DFT results

compound  case  method  remark  result
bare Ru(0001)  C atom (in C12H13Ru; bonded to H, 2 C and Ru; C-C 1.44 to 1.52 Å, C-Ru 2.19 Å) of reacted (benzene)(1,3-cyclohexadiene)ruthenium (split into C12H13Ru (on Ru) and H (on Ru)), coverage 0.99 per nm²  r2SCAN on r2SCAN+rVV10 geometries  other products may be lower  C Bader charge (ground state) -0.17 e; C Bader charge (core-hole state, incl. hole charge) -1.13 e; number of electrons gained by the adsorbate on core-hole formation from Bader analysis, which overestimates the charge transfer 0.77
bare Cu(111)  reaction [CH3O3S]* + HfCp(NMe2)3 → NMe2* + [CH3O3S]Hf(C5H5)(NMe2)2 (HfCp(NMe2)3 = (cyclopentadienyl)tris(dimethylamido)hafnium) at a full inhibitor layer of methanesulfonic acid (bound by MeSO3H → CH3SO3* + ½ H2; 5.4 per nm²), 1.48 nm² cell  optB88-vdW//r2SCAN+rVV10  not checked against measurements; a surface atom is drawn up, over an unknown barrier; an inhibitor lifts off the surface, over an unknown barrier; from a constrained structure, not a true saddle; the reference layer relaxed to a lower form  ETS − E(separated reactants) 0.86 eV; energy barrier with respect to the adsorbed state 1.80 eV